| Formula | Case | Functional | Remark | Result |
|---|---|---|---|---|
| protonolysis reaction RhF6 + CH3C(O)OH → Rh(CH3C(O)O)F5 + HF in the gas phase | - | PW6B95-D3(BJ)//ωB97X-D3(BJ) | the same calculation in ωB97M-V missed its lab check on transition metals' reaction enthalpies | reaction enthalpy at 298 K -91.8 kJ/mol |
| the gas-phase oxidative addition Cu(acac) + HCl → CuH(acac)Cl | acac: acetylacetonate | r²SCAN-D4//ωB97X-D3(BJ) | the same calculation in ωB97M-V missed its lab check on transition metals' reaction enthalpies; a species has a lower, rearranged form; a species is a high-lying triplet, not what would really form | reaction enthalpy at 298 K 44.7 kJ/mol |
| gas-phase ligand exchange Ru(MeCp)2 + Al(CH3)3 → Ru(MeCp)(CH3) + Al(MeCp)(CH3)2 | - | r²SCAN-D4//ωB97X-D3(BJ) | not checked against measurements | reaction enthalpy at 298 K 291.4 kJ/mol |
| the gas-phase ligand exchange WH2Cp2 + SiH2I2 → WHCp2I + SiH3I | - | ωB97M-V//ωB97X-D3(BJ) | not checked against measurements | reaction enthalpy at 298 K -12.1 kJ/mol; Gibbs energy of reaction at 100 °C and 1 bar -10.4 kJ/mol; Gibbs energy of reaction at 200 °C and 1 bar -9.7 kJ/mol; Gibbs energy of reaction at 300 °C and 1 bar -9.1 kJ/mol; Gibbs energy of reaction at 400 °C and 1 bar -8.3 kJ/mol |
| oxidative addition Ru(CH2CHCHCH2)(CO)2(g) + CH3CH2I(g) → Ru(CH2CHCHCH2)(C2H5)I(CO)2(g) | - | PBE0-D3(BJ)//ωB97X-D3(BJ) | the same calculation in ωB97M-V missed its lab check on transition metals' reaction enthalpies; the path may end in a higher isomer of the product | reaction enthalpy at 298 K -84.6 kJ/mol |
| gas-phase abstraction Ru(EtCp)2 + F → Ru(cyclo[C(CHCH3)CHCHCHCH])(EtCp) + HF | - | PW6B95-D3(BJ)//ωB97X-D3(BJ) | the same calculation in ωB97M-V missed its lab check on transition metals' reaction enthalpies | reaction enthalpy at 298 K -189.7 kJ/mol |
| MoOF4 + SiH2Cl2 → MoO(SiHCl2)F3 + HF (silylation, gas phase) | - | PW6B95-D3(BJ)//ωB97X-D3(BJ) | not checked against measurements | reaction enthalpy at 298 K 86.5 kJ/mol |
| SiH3N(CH3)2 + PH3 → CH3N(CH3)SiH2PH2 + H2 (gas-phase protonolysis) | - | CCSD(T)//ωB97X-D3(BJ) | - | reaction enthalpy at 298 K -12.0 kJ/mol |
| gas-phase exchange Ru(CH2CHCH2)2(cod) + AlCl3 = Ru(CH2CHCH2)(cod)Cl + Al(CH2CHCH2)Cl2 | cod: 1,5-cyclooctadiene | ωB97M-V//ωB97X-D3(BJ) | not checked against measurements | reaction enthalpy at 298 K 126.9 kJ/mol; Gibbs energy of reaction at 100 °C and 1 bar 104.5 kJ/mol; Gibbs energy of reaction at 200 °C and 1 bar 99.2 kJ/mol; Gibbs energy of reaction at 300 °C and 1 bar 94.0 kJ/mol; Gibbs energy of reaction at 400 °C and 1 bar 88.8 kJ/mol |
| PtH2F4 + H2 → PtH3F3 + HF (gas-phase protonolysis) | - | CCSD(T)//ωB97X-D3(BJ) | the same calculation in ωB97M-V missed its lab check on transition metals' reaction enthalpies; a species has a lower, rearranged form; strong spin-orbit coupling is left out | reaction enthalpy at 298 K 241.6 kJ/mol |
| gas-phase abstraction Pt(CH3)3Cp + Cl → Pt(CH2)(CH3)2Cp + HCl | - | r²SCAN-D4//ωB97X-D3(BJ) | the same calculation in ωB97M-V missed its lab check on transition metals' reaction enthalpies | reaction enthalpy at 298 K -32.7 kJ/mol |
| gas-phase ligand exchange Rh(hfac)(CO)2 + Zn(C2H5)2 → Rh(C2H5)(CO)2 + Zn(C2H5)(hfac) | hfac: hexafluoroacetylacetonate | PBE0-D3(BJ)//ωB97X-D3(BJ) | not checked against measurements | reaction enthalpy at 298 K -7.8 kJ/mol |
| AlCl3 + PH3 → Al(PH2)Cl2 + HCl (gas-phase protonolysis) | - | CCSD(T)//ωB97X-D3(BJ) | - | reaction enthalpy at 298 K 100.5 kJ/mol |
| MoOCl4 + PH3 → MoO(PH2)Cl3 + HCl (gas-phase protonolysis) | - | CCSD(T)//ωB97X-D3(BJ) | the same calculation in ωB97M-V missed its lab check on transition metals' reaction enthalpies | reaction enthalpy at 298 K 22.9 kJ/mol |
| gas-phase oxidative addition Rh(acac) + Cl2 → Rh(acac)Cl2 | acac: acetylacetonate | PBE0-D3(BJ)//ωB97X-D3(BJ) | the same calculation in ωB97M-V missed its lab check on transition metals' reaction enthalpies; a ground state's spin is unsure | reaction enthalpy at 298 K -328.3 kJ/mol |
| the gas-phase ligand exchange TaH3(CH3O)2 + BH3 → TaH4(CH3O) + BH2OCH3 | - | CCSD(T)//ωB97X-D3(BJ) | not checked against measurements | reaction enthalpy at 298 K 64.0 kJ/mol |